{"formula": "delafossite GaCuO2", "case": "Mn on the Cu site (Mn_Cu), 14.3% Mn", "xc": "r²SCAN+rVV10", "net spin magnetisation per cell [μB]": 4.074, "max. atomic spin moment ms [μB]": 3.610}
{"formula": "RuSn2", "sg": "I4/mcm", "case": "Au substituting for Sn, 1 in 16", "xc": "PBEsol", "density of states N(E) averaged over approximately EF ± 0.4 eV [states/eV per atom]": 0.667}
{"formula": "TaCuZn2", "sg": "P4mm", "case": "(110) surface, 7.9 Å film", "xc": "HSE06", "remark": "doubtful: it includes the strain energy of another functional's geometry", "surface energy γ [J/m²]": 1.80}
{"formula": "Ba2Cu4Zn5", "sg": "C2/m", "case": "(001) surface, 18.7 Å film", "xc": "PET-OMat-S (machine-learned potential)", "surface energy γ [J/m²]": 0.61}